Computed values

With LAK on r²SCAN geometries, we obtain for an O atom (bonded to 4 In; 3.26 Å from the defect) at an O vacancy (charge 0; the missing O was bonded to 2 In, 1 Ga and 1 Zn; nearest metals Zn at 1.7 Å, Ga at 1.7 Å, In at 2.6 Å, In at 3.0 Å and In at 3.7 Å) in amorphous In-Ga-Zn oxide (In:Ga:Zn = 3:2:1) (remark: such values missed their lab check; a learned potential made the glass) a nuclear quadrupole coupling constant C_Q of ¹⁷O of 2.15 MHz.